We ran HSE06 on r2SCAN geometries on an O atom (bonded to 1 In and 2 Ga; 3.75 Å from the defect) at an O vacancy (charge +2; the missing O was bonded to 3 Ga; nearest metals Ga at 2.2 Å, Ga at 2.3 Å, Ga at 2.3 Å, Ga at 3.4 Å and In at 3.4 Å) in In-Ga-O in the amorphous phase (In:Ga at. ratio 1:5) (remark: such values missed their lab check; a learned potential made the glass) and found that its quadrupole coupling C_Q of ¹⁷O is 6.08 MHz. We ran HSE on Ag on Sr's site in cubic SrTiO3 [Pm-3m] (remark: a further charge may be stable) and found that its highest stable charge is 3 e and its lowest stable charge is -1 e. When an O atom (bonded to 3 In and 1 Ga; 3.98 Å from the defect) at interstitial H (charge +1; as a hydroxyl; nearest metals Ga at 2.5 Å, In at 2.7 Å, In at 2.7 Å, Ga at 2.8 Å and In at 3.1 Å) in In-Ga-O in the amorphous phase (In:Ga at. ratio 1:1) is calculated with HSE06 on r2SCAN geometries (remark: such values missed their lab check; a learned potential made the glass), the quadrupole coupling C_Q of ¹⁷O is 1.72 MHz. We ran transition-state theory on HSE06-D3(BJ)//r2SCAN+rVV10 on the reaction O-Mo(NtBu)2(NMe2)* + H2O → O-Mo(NtBu)(NHtBu)(NMe2)(OH)* (addition across a double bond; following O-H* + Mo(NtBu)2(NMe2)2 → O-Mo(NtBu)2(NMe2)* + HNMe2; the grafted Mo is bonded to one O of the surface) on hydroxylated α-cristobalite SiO2(101) with 4.9 single silanols per nm² (1.63 nm² cell) (remark: not checked against measurements) and found that its log10 of the rate constant of crossing the barrier in s⁻¹ (from the adsorbed state, 300 °C) is 7.0 and its log10 of the rate constant of crossing the barrier in s⁻¹ (from the adsorbed state, 400 °C) is 7.9. We ran r²SCAN on a Zn atom (bonded to 3 O; to 4 O without the defect; 1.92 Å from the defect) at an O vacancy (charge 0; the missing O was bonded to 1 Ga and 2 Zn; nearest metals Zn at 1.5 Å, Ga at 1.7 Å, Zn at 1.9 Å, Ga at 3.2 Å and In at 3.6 Å) in a-InGaZnO (In:Ga:Zn = 1:4:1) (remark: not checked against measurements; a learned potential made the glass; includes a lasting rearrangement of the glass; with the core hole its sign may differ) and found that its initial-state Zn 1s binding-energy shift (relative to its element's mean in the defect-free film) is 1.00 eV and its initial-state Zn 1s binding-energy shift (relative to the same atom without the defect) is 0.68 eV. When Al2O3 (amorphous, initially bare) after HBr adsorption to a surface coverage of 2.7 per square nanometer (1.11 nm² cell) is calculated with r2SCAN+rVV10 (remark: a rebuilt layer, which a real surface needn't reach; from a provisional projection; one patch of a glass that a learned potential made), the mean ICOHP of the intact back bonds to Al before the modification (surface O bonded to 1 H of the added atoms) is -7.50 eV and the mean ICOHP of the intact back bonds to Al after the modification (surface O bonded to 1 H of the added atoms) is -5.45 eV. We ran HSE on an O_N-C_N pair in aluminum nitride AlN (charge -1, spin 1/2, about Cs symmetry, nucleus: N with 4 Al at 1.86 to 1.91 Å, 1.9 Å from the atom with the most spin, mean of 2 alike) (remark: this charge is never the stable one) and found that its net p spin on the atom (in its PAW sphere) is 0.021 electrons. We ran r2SCAN+rVV10 on rutile TiO2 with 1 Bi for Ti and 1 interstitial H in 16 formula units (lowest arrangement found, stress-free, space group P1, the ideal rutile cell's axes a ≤ b) (remark: not checked against measurements; the rutile cell can't hold a distortion that may lower it; functionals disagree on how polar it is; the cell is polar, so this may be a frozen ferroelectric's response; undoped rutile TiO2 comes out much too soft; includes local shifts around the defects) and found that its ionic polarization from formal charges is 6.4 μC/cm². When SrHfO3 perovskite with 2 Gd on Sr sites and 1 strontium vacancy per 8 f.u. (lowest arrangement found, stress-free, space group Pm) is calculated with r2SCAN+rVV10 (remark: not checked against measurements), the effective coordination number of Gd is 7.8, the largest displacement of Gd from its ideal site is 0.38 Å, the mean bond length of Hf is 2.077 Å, the shortest bond of Hf is 2.015 Å, the effective coordination number of Hf is 6 and the largest displacement of Hf from its ideal site is 0.09 Å. When an O atom (bonded to 4 Al at 1.83 to 1.98 Å; 2.4 Å from the defect's centre; 2.7 Å into the amorphous Al2O3 from the interface at the Ga face (0001) of Al0.25Ga0.75N) at an O vacancy with added F (charge +1; 0.8 Å into the amorphous Al2O3 from the interface at the Ga face (0001) of Al0.25Ga0.75N) in a stack of Al2O3 layer on the (0001) surface of Al0.25Ga0.75N is calculated with HSE (remark: one small model of the interface; the glass has partly ordered), the intrinsic-atomic-orbital (IAO) charge of O (ground state) is -0.86 e. When C2H5 on Rh(111) at an initial Cp coverage of 1.9 nm⁻² (1.57 nm² cell) is calculated with optB88-vdW//rev-vdW-DF2 (remark: the same calculation in rev-vdW-DF2 missed its lab check on clean surfaces), the formation energy (against CH4(g) and H2(g)) is 0.90 eV. When Hf0.5Zr0.5O2 (polar orthorhombic, No. 29) doped with Mg and W on 6.25% and 6.25% of the cation sites respectively (stress-free, one quasi-random Hf14Zr14Mg2W2O64 cell, uniform polarization reversal with oxygen crossing the cation planes, through Pbcm) is calculated with GGA-PBEsol (remark: not checked against measurements), the switching barrier is 137.1 meV per formula unit, the energy of the reversed state relative to the start, with the dopants left in place is 2.4 meV per formula unit and the spontaneous polarization (half the charge switched along c) is 68.6 μC/cm². When a H_i-B_In pair in indium phosphide InP (charge 0, spin 1/2, about C3v symmetry, nucleus: In with 4 P at 2.56 to 2.57 Å, 10.76 Å from the atom with the most spin, mean of 3 alike) is calculated with DD-PBE0 on HSE06 geometries (remark: this charge is never the stable one), the net spin on the atom (in its Voronoi cell) is 0.001 electrons. When the reaction Zr(cyclo[C(CH2)CHCHCHCH])(CH3O)(MeCp)(CH3)* → Zr(CH3O)(MeCp)(CH3)* + cyclo[C(CH2)CHCHCHCH]* on Si-terminated ZrSi2(021) (axes c < a < b) is calculated with RPBE//rev-vdW-DF2 (remark: this method puts whole depositions too far uphill), the reaction energy (each species adsorbed separately) is 0.06 eV. We ran GGA-PBEsol on monoclinic P21/c Hf0.5Zr0.5O2 with 6.25% cation-site Mg doping and 3.12% of O sites vacant for charge compensation (clamped to the polar phase's (001) plane at +2% biaxial strain, in its own lowest orientation, one quasi-random Hf15Zr15Mg2O62 cell) (remark: not checked against measurements) and found that its energy relative to the polar Pca21 film is -86.2 meV per formula unit. We ran PBEsol ΔSCF on r2SCAN+rVV10 geometries on a C atom (bonded to H, 2 C and Ru; one of 8 alike) of intact adsorbed Ru(EtCp)2 on bare amorphous InGaZnO4 (coverage 0.86 per nm²) (remark: not checked against measurements; one small patch, and a learned potential made the glass; a bond of the surface opens) and found that its core-level C 1s binding-energy shift (relative to C bonded to H, 2 C and Ru in gaseous Ru(EtCp)2, a mean over 8 such atoms) is 1.25 eV. When the reaction NbCl5* → NbCl4* + Cl* on Si-terminated NbSi2(10-12) precovered with 3.3 N(CH3)2 per nm² (1.53 nm² cell) is calculated with rev-vdW-DF2 (remark: this method missed its lab check on clean surfaces' barriers; the layer rearranges into a higher form than its reference, and a lower one may exist; the saddle has no imaginary mode on a rigid slab; the surface itself rearranges; the search may have missed a lower arrangement of the layer), the activation barrier from the adsorbed reactant is 0.18 eV. When a C atom (in C6H18N3Ti; bonded to 3 H and N; 2.9 Å above the adsorbate-free surface's top heavy atom) of reacted TiCp(NMe2)3 (split into C6H18N3Ti (on Si and Ti) and C5H5 (on Ti)) on bare C54-TiSi2(001) (coverage 0.64 per nm²) is calculated with RPBE ΔSCF on r2SCAN+rVV10 geometries (remark: not checked against measurements; the thin slab distorts; the surface is metastable, as it has a lower form; other products may be lower), the core-level C 1s binding-energy shift (relative to C bonded to 3 H and N in gaseous TiCp(NMe2)3, after adding the adsorbate-free surface's work function) is -0.99 eV. When Ti on W's site in 2H-WS2 [P63/mmc] (net spin 1 μB at charge -1 and 0 μB at charge -2) is calculated with HISS (remark: an unsure charge correction; such values missed their lab check), the relaxation energy (charge -1, from the geometry of charge -2) is 0.03 eV, the Huang Rhys factor (charge -1, from the geometry of charge -2) is 1.2, the effective phonon energy (charge -1, along the -1/-2 configuration coordinate) is 21 meV, the relaxation energy (charge -2, from the geometry of charge -1) is 0.03 eV, the Huang Rhys factor (charge -2, from the geometry of charge -1) is 1.3 and the effective phonon energy (charge -2, along the -1/-2 configuration coordinate) is 22 meV. We ran PBEsol on rescaled r2SCAN geometries on the Ru_Mo-N_i pair in Mo [Im-3m] (108-site supercell) (remark: not checked against measurements; the interaction reaches far, so further shells and periodic images may matter; only an order of magnitude, with no vibrational entropy) and found that its log10 of the equilibrium pairing constant (the pairs' concentration over the product of the lone atoms', all per host atom, in dilute solution at 100 °C) is 3.7 and its log10 of the equilibrium pairing constant (the pairs' concentration over the product of the lone atoms', all per host atom, in dilute solution at 400 °C) is 2.4. We ran r²SCAN on a V_O-C_O pair in baddeleyite-type HfO2 (on the O site with 4 Hf neighbours at a mean 2.20 Å and the O site with 3 Hf neighbours at a mean 2.08 Å, net spin 0 μB at charge +2 and 1 μB at charge +1, in a metastable form at charge +1) (remark: it has rearranged away from the named sites; one charge is never the lowest (negative U); one vibration describes it poorly; the host also self-traps holes; from an extrapolated curve; such barriers missed their lab check, and real ones can be far lower) and found that its Marcus capture barrier (hole capture at charge +1) is 1.24 eV. When a substitutional nitrogen impurity (N_O) in an amorphous oxide of Ga and Zn in the atomic ratio 2:1 (mean over 7 sites with 2 Ga + 1 Zn around the replaced O) is calculated with HSE (remark: a learned potential made the glass; not checked against measurements, and a related check on crystals missed; a single hole may be bound too weakly), the transition level below conduction band (+1/0) is 1.53 eV, the transition level below conduction band (0/-1) is 1.15 eV, the transition level above valence band (+1/0) is 1.61 eV and the transition level above valence band (0/-1) is 1.99 eV. When a Ga atom (neighbours O at 1.82, 1.85 and 1.86 Å; H at 1.67 Å; nearest metal Zn at 2.94 Å; 1.67 Å from the defect) at an O vacancy holding one H (charge -1; as H on metal; the missing O was bonded to 1 Ga and 3 Zn; nearest metals Ga at 1.8 Å, Zn at 1.9 Å, Zn at 2.5 Å, Zn at 2.9 Å and Zn at 3.3 Å) in a-InGaZnO (In:Ga:Zn = 2:1:3) is calculated with r²SCAN (remark: such values missed their lab check; a learned potential made the glass; it may ionize in a larger cell; metals trap two of the electrons, and in HSE06 such forms are almost never as stable as charge +1; the sign means little, as η is near 1), the quadrupole coupling C_Q of ⁷¹Ga is -15.5 MHz and the field-gradient asymmetry η is 0.95. We ran GGA-PBEsol on the band of the antisymmetric Hf-Cl stretch of Cl bonded to Hf (one mode per cell) at the reacting site after the step HfCl4 → HfCl3* + Cl* on bare monoclinic WO3(001) (1.1 nm² cell) (remark: the product may have lower forms) and found that its mean length of the stretching bonds is 2.295 Å.